First-principles data

r²SCAN run on KLiTa2O6 (R3) finished: effective mass of electrons = 0.77 mₑ
PW91 run on matlockite-type BaFCl (P4/nmm) finished: effective mass of electrons = 0.57 mₑ
r2SCAN+D3(BJ) run on orthorhombic AlB₇P₈ (Fmm2) finished: effective mass of electrons = 0.30 mₑ
r²SCAN run on tetragonal Pb₂F₂ClBr (P4mm), +3% axial strain in the [100] direction finished: effective mass of electrons = 0.45 mₑ
LDA run on trigonal Cu₂InAlO₄ (P3̄m1) finished: effective mass of electrons = 0.53 mₑ
PBE run on tetragonal Li₃PS₄ (lithium tetrathiophosphate) (I4̄2m), +1.5% (110) biaxial strain (remark: doubtful) finished: effective mass of electrons = 1.10 mₑ
LDA run on monoclinic GaAlAsP (Cm), +3% axial strain in the [100] direction (remark: doubtful: the result may owe much to the strain of another method's geometry) finished: effective mass of electrons = 0.12 mₑ
PBEsol run on trigonal MgZn₃SeTe₃ (P3m1), P = 3 GPa finished: effective mass of electrons = 0.11 mₑ
PBEsol run on SbTiNbO6 (P-1), -0.5% biaxial strain in the (001) plane (remark: doubtful) finished: effective mass of electrons = 2.24 mₑ
r²SCAN run on rhombohedral SrSc₂SnO₆ (R32) finished: effective mass of electrons = 0.46 mₑ
PBE+D3(BJ) run on In2GaAlS6 (Cm) finished: effective mass of electrons = 0.46 mₑ
r²SCAN run on orthorhombic Ba₃ZrTi₂O₉ (Amm2) finished: effective mass of electrons = 0.77 mₑ
r2SCAN+D3(BJ) run on MgCd2SnO4 (Amm2), +2% uniaxial strain along [010], other dimensions held finished: effective mass of electrons = 0.41 mₑ
r2SCAN+D3(BJ) run on monoclinic Sn₄Se₅S₃ (Cm), -0.5% axial strain in the [100] direction finished: effective mass of electrons = 0.35 mₑ
LDA run on AlPb2NbO6 (Pmm2) (remark: doubtful) finished: effective mass of electrons = 0.77 mₑ
PBEsol run on Sr2ZrSnO6 (P4/mmm) finished: effective mass of electrons = 0.36 mₑ
r²SCAN run on tetragonal ScInN₂ (P4/mmm) finished: effective mass of electrons = 0.13 mₑ
PBE run on trigonal Ba₃Si₆N₂O₁₂ (P3̄), +2% axial strain in the [11̄00] direction finished: effective mass of electrons = 0.48 mₑ
optB88-vdW run on tetragonal K₂NiCl₄ (P4/mmm) (remark: doubtful) finished: effective mass of electrons = 1.83 mₑ
PBEsol run on cubic GaSc₃N₄ (P4̄3m) finished: effective mass of electrons = 0.36 mₑ
LDA run on orthorhombic Ge₂SiN₄ (Imma), +1.8% [001]/[100] shear strain finished: effective mass of electrons = 0.38 mₑ
r2SCAN+D3(BJ) run on NbF5 (I4/m) (remark: doubtful) finished: effective mass of electrons = 2.83 mₑ
r²SCAN run on tetragonal CdMg₃O₄ (P4̄m2) finished: effective mass of electrons = 0.36 mₑ
GLLB-SC run on ZrTi2GeO8 (P2), +3% uniaxial strain along [010], other dimensions held finished: effective mass of electrons = 1.77 mₑ
r²SCAN run on cubic KRbInNaCl₆ (F4̄3m) finished: effective mass of electrons = 0.46 mₑ
MS2 run on Hf3ZrO8 (P-42m) finished: effective mass of electrons = 0.85 mₑ
LDA run on Ba2Hf7S16 (R-3) finished: effective mass of electrons = 1.64 mₑ
LDA run on tetragonal Zn₃SiO₅ (P4/nmm), +0.5% (001) biaxial strain finished: effective mass of electrons = 0.27 mₑ
PBE run on tetragonal In₅GaP₆ (P4̄m2) finished: effective mass of electrons = 0.05 mₑ
r2SCAN+rVV10 run on α-hexaboron monoxide, +0.8% axial strain in the [11̄00] direction finished: effective mass of electrons = 0.33 mₑ
PBE run on tetragonal Ge₂ZrTiO₆ (I4mm) finished: effective mass of electrons = 0.43 mₑ
LDA run on hexagonal WMoSe₄ (P6̄m2) finished: effective mass of electrons = 0.47 mₑ